At the RPBE level, Mn at the Σ7 (321)[-111] symmetric tilt grain boundary in fcc Rh (1.23 solute atoms per nm²) (remark: the same calculation in r2SCAN missed its lab check) shows a ΔE_seg of the lowest-energy segregation site vs. the most stable bulk Rh site (negative = favourable) of -0.04 eV.